Calculations on vacant O site in amorphous In–Ga–Zn oxide (In:Ga:Zn = 10:1:1) (mean over samples) with HISS + transition-state theory with r2SCAN prefactors (remark: a learned potential made the glass; not checked against measurements) yield an activation energy Ea for diffusion of the defect with charge +2 between 100 and 400 °C of 1.40 eV. Calculations on H_i in Al (space group Fm-3m) with RPBE + defect scattering theory yield a residual resistivity per atomic percent in the dilute limit of 0.680 μΩ cm per at.%. Calculations on a loss peak (mostly the Si-H stretch of SiH bonded to three Si) in the infrared difference spectrum (after less before, reacting groups only, field normal to the surface, 20 cm-1 line width) of the step H* + H* → H2(g) (at the two atoms of one dimer (Si-H and Si-H)) on otherwise pristine 2×1-reconstructed silicon (001) surface (2.4 nm² cell) with r2SCAN+rVV10 (remark: not checked against measurements; this method's intensities are noisy on Si and Ge, and weak ones by twofold or more; the product may have lower forms) yield an IR band strength lost per cell, taken as that of one line with the same peak amplitude of 28 km/mol. With r2SCAN, we obtain for Ag migration by the interstitial mechanism in alpha-Al2O3 (space group R-3c) (path: the lowest for long-range travel, charge +2) (remark: not checked against measurements) a migration energy of 2.12 eV. With rev-vdW-DF2, we obtain for CH3N(CH3)CH2C(CH2)O on Ni-terminated δ-Ni2Si(100), axes b < a < c (remark: this method missed its lab check) a ΔE_form (ref. CH4(g), H2O(g), NH3(g), H2(g)) of 3.54 eV. Calculations on the aqueous cleavage of the Ge-Ge bond of Ge(GeH3)(OH)2-GeH3 (a cluster model of germanium) by NH2O⁻ (3 further explicit waters, etchant at 1 mol/L, associative path) with ωB97M-V/SMD//B3LYP-D4 (remark: this method missed its lab check) yield a ΔG of the reactant complex vs. separated reactants (25 °C) of -2.0 kJ/mol, a G_rel of the 1st intermediate (adduct, T = 25 °C, referenced to separated reactants) of 8.7 kJ/mol, a ΔG(TS2, Ge–Ge cleavage) vs. separated reactants at 25 °C of 48.7 kJ/mol, a second-intermediate free energy referenced to the free reactants (bond broken, entering group bonded to the centre, 25 °C) of 39.4 kJ/mol, a Gibbs free energy change at 25 °C from the isolated reactants to the third transition state (transfer of hydrogen) of 69.9 kJ/mol and a ΔG of the product complex vs. separated reactants (25 °C) of -3.5 kJ/mol. Calculations on a Si dangling bond (backed by three Si, a model of the Pb1 centre) with added F near the interface of nitrided SiO2 on Si(001) (0.6 Å into the Si from interface 2) with HSE06 (remark: one site in one model; the site was built around H, so may be tight; a lower structure may be missing; not checked against measurements) yield a F binding energy at fixed charge state q = 0 (free-atom reference, positive = bound) of 5.69 eV, a F binding energy with respect to the isolated atom, Fermi energy at the valence-band edge of Si (positive if binding is favourable) of 5.69 eV, an energy required to remove F as a free atom with EF at the center of the Si bandgap of 5.69 eV and a binding energy relative to an isolated F atom with the Fermi level at the Si conduction band minimum (positive = bound) of 5.44 eV. Calculations on a Ga atom (bonded to 4 O; 2.63 Å from the defect) at an O vacancy holding two H (charge 0; as two H on metals; the missing O was bonded to 1 In and 2 Ga; nearest metals Ga at 1.9 Å, In at 2.4 Å, In at 3.1 Å, Ga at 3.3 Å and Ga at 3.4 Å) in amorphous In-Ga oxide (In:Ga = 1:2) with r2SCAN (remark: not checked against measurements; a learned potential made the glass; includes a lasting rearrangement of the glass; with the core hole its sign may differ) yield a Ga 1s XPS binding energy shift (initial-state approximation) referenced to the mean of all Ga sites in the defect-free film of 0.15 eV and a Ga 1s binding energy shift without final-state effects, relative to the same atom in the absence of the defect of -0.12 eV. With HSE06+D3(BJ), we obtain for a stack of amorphous HfO2 on monolayer WSe2 (interface 2) (remark: one small model of the interface; this method missed its lab check) a valence band offset (VBM of monolayer WSe2 less that of amorphous HfO2) of 2.28 eV and a conduction band offset (CBM of amorphous HfO2 less that of monolayer WSe2) of 1.52 eV. Calculations on ZB AlN containing 25% boron (cation basis) (stress-free, one quasi-random Al36B12N48 cell) with r2SCAN+rVV10 (remark: not checked against measurements) yield an energy relative to the wurtzite phase of 17.9 meV per formula unit. Calculations on gaseous Hf(EtCp)(NMe2)2 (name: bis(dimethylamido)(ethylcyclopentadienyl)hafnium) with ωB97M-V//ωB97X-D3(BJ) (remark: more diffuse functions might bind the anion more) yield a Hf 5d character of the excess-electron orbital in the relaxed anion of 53 %, a Hf 6s character of the excess-electron orbital in the relaxed anion of 23 %, a C 2p character of the excess-electron orbital in the relaxed anion of 14 %, an excess-electron orbital weight outside the occupied free-atom shells (relaxed anion) of 6 % and a root-mean-square radius of the excess electron's orbital at the optimized anion geometry of 2.5 Å. Calculations on a Ga atom (bonded to 4 O; 3.54 Å from the defect) at an O vacancy (charge +2; the missing O was bonded to 2 In and 2 Zn; nearest metals Zn at 1.8 Å, Zn at 2.1 Å, In at 2.3 Å, In at 2.7 Å and Ga at 3.3 Å) in a-InGaZnO (In:Ga:Zn = 2:1:1) with r2SCAN (remark: such values missed their lab check; a learned potential made the glass; includes a lasting rearrangement of the glass) yield a C_Q (e²qQ/h) of ⁷¹Ga of 9.7 MHz and an EFG tensor asymmetry of 0.26. With r2SCAN, we obtain for an O atom (bonded to 2 Ga and 1 Zn; 3.10 Å from the defect) at an O vacancy holding one H (charge -1; as H on metal; the missing O was bonded to 1 Ga and 2 Zn; nearest metals Zn at 1.8 Å, Zn at 2.1 Å, Zn at 2.7 Å, Zn at 2.7 Å and Ga at 2.9 Å) in amorphous Ga-Zn oxide (Ga:Zn = 1:5) (remark: not checked against measurements; a learned potential made the glass; metals trap two of the electrons, and in HSE06 such forms are almost never as stable as charge +1; without the cell's charged background, about 0.2 eV higher per unit of positive charge; with the core hole its sign may differ) an O 1s XPS binding energy shift (initial-state approximation) referenced to the mean of all O sites in the defect-free film of -0.04 eV and an O 1s binding energy shift without final-state effects, relative to the same atom in the absence of the defect of -0.24 eV. With r2SCAN, we obtain for As migration by the interstitial mechanism in C (space group Fd-3m) (path: the lowest for long-range travel, charge +1) (remark: a change of spin could lower the barrier; this method missed its lab check) a ΔP_min, lowest principal value of the transition-state elastic dipole tensor less the orientational average of the ground-state one (P > 0 for expansion) of -19.3 eV, a second-largest eigenvalue of the migration dipole tensor P_sad − ⟨Pgs⟩, ground state averaged over its orientations, positive sign for dilation of 2.8 eV and a largest principal value of the saddle-point elastic dipole tensor relative to the orientationally averaged ground-state dipole tensor (positive for lattice expansion) of 22.8 eV. With ωB97M-V//ωB97X-D3(BJ), we obtain for dissociative electron attachment to gas-phase ZnCl(OH) yielding Zn(OH)⁻ + Cl (remark: not checked against measurements) a thermodynamic energy threshold E_thr at 0 K of 2.94 eV. Calculations on SiMeCl3 adsorbed on a free monolayer of MoS2 (coverage 0.72 per nm², intact) with RPBE-D3//r2SCAN+rVV10 (remark: not checked against measurements) yield an Ead (negative values indicate attraction to the surface) of -0.43 eV.